Calculated properties

## hexagonal Na3Ca3InP4 (space group #186)
r2SCAN results
refractive index for light polarized perpendicular to the c axis: 2.522
nc: 2.656

## monoclinic K4Na2TeO6 (space group #14), p-type conduction
HSE06 + SOC results
remark: The holes are so heavy that they may hop rather than move in bands, which the calculation assumes
600 K Seebeck coefficient when doped to 1e+18 carriers per cubic centimeter: 824 μV/K
600 K Seebeck coefficient when doped to 1e+19 carriers per cubic centimeter: 626 μV/K
600 K Seebeck coefficient when doped to 1e+20 carriers per cubic centimeter: 427 μV/K
600 K Seebeck coefficient when doped to 1e+21 carriers per cubic centimeter: 230 μV/K

## Li2C2N8·2H2O (space group P-1)
r2SCAN+rVV10 results
constant-volume specific heat capacity at 298 K: 1.11 J g⁻¹ K⁻¹

## orthorhombic MgCd2S3 (space group #44), p-type conduction
r2SCAN + SOC results
600 K Seebeck coefficient when doped to 1e+18 carriers per cubic centimeter: 706 μV/K
600 K Seebeck coefficient when doped to 1e+19 carriers per cubic centimeter: 508 μV/K
600 K Seebeck coefficient when doped to 1e+20 carriers per cubic centimeter: 316 μV/K
600 K Seebeck coefficient when doped to 1e+21 carriers per cubic centimeter: 147 μV/K